Crystal, Symmetry, Functional, Remark, Result
(110) Sc4Bi3 surface, I-43d, DFT (r2SCAN), -, work function Φ 3.33 eV
NbV15P64, C2, DFT (r2SCAN), -, B0 86 GPa
Nb2Te2S, P21/m, r2SCAN+rVV10, -, B0 37 GPa
DySCl, P21/c, G0W0 from r2SCAN, 4f levels left out, calculated difference between the direct and fundamental G0W0 band gaps without excitonic effects 0.08 eV